Li2 S5 Sr2 Th1 in C2/m
functional: SevenNet-l3i5 (machine-learned potential)
volume per atom: 23 A^3/atom

Si4 Ti1 W1 in F222
functional: PET-OMat-S (machine-learned potential)
polycrystalline shear modulus in the Voigt-Reuss-Hill approximation: 125.4 GPa
modulus of elasticity (Hill average): 305.0 GPa
Poisson's ratio (Hill): 0.216
polycrystalline longitudinal sound velocity: 7.102 km s⁻¹
transverse acoustic velocity vT in polycrystalline form: 4.274 km s⁻¹
Debye temperature from elastic constants: 585.7 K

TiNbCSi in Pmm2
functional: hybrid DFT (HSE06)
calculated energy gap: 0.0 eV

Zn2AlBiO6 in R3
functional: DFT (PBEsol)
B0: 179 GPa

C2 Cu1 Hf4 S1 in P-6m2
functional: DFT (r2SCAN)
calculated energy gap: 0.0 eV

Ti2NbIn in Fm-3m
functional: PBEsol+DMFT
calculated energy gap: 0.0 eV

Hf3 O8 Ti1 in C2/m, -0.8% biaxial strain parallel to (001)
functional: SevenNet-0 (machine-learned potential)
volume per atom: 12 A^3/atom

Al3 Hf1 Ir3 Mg3 Ti2 in Imm2
functional: mBEEF
volume per atom: 15 A^3/atom

As6 Ga5 In1 in Pmm2
functional: PET-OMat-S (machine-learned potential)
volume per atom: 25 A^3/atom

SnGeSe4 in C2, -3% uniaxial strain along [100]
functional: vdW-DF2
lowest optical phonon frequency at Γ (imaginary shown as negative): 31.37 cm⁻¹

Ag1 F1 O4 S1 Zn1 in C2/c
functional: optB88-vdW
remark: doubtful
mh* (harmonic average over directions): 6.115 m0

B2 Ba1 Cd1 O6 Sr1 in Cm
functional: MACE-MPA-0 (machine-learned potential)
lowest optical phonon frequency at Γ (imaginary shown as negative): 78.13 cm⁻¹